Calculated properties

[PW91] monoclinic scandium aluminum gallium nitride (Sc₂Al₃GaN₆) in Cm (remark: doubtful: it includes the strain energy of another functional's geometry): energy of mixing from Sc5GaN6 and Al5GaN6 in the C2/m structure = 81.73 meV/atom